Simulation summary

formula  symmetry  system  theory  mean nearest-neighbour (NN) spacing [Å]  extent of the slab's atomic coordinates along the surface normal [Å]  smallest interatomic separation [Å]
D019 Ni3Sn  -  (10-10) face, thickness t = 9.1 Å  PBEsol  2.477  7.620  2.382
MnP-type nickel monosilicide  Pnma  (001) face, thickness t = 11.2 Å  PBE  2.282  9.788  2.255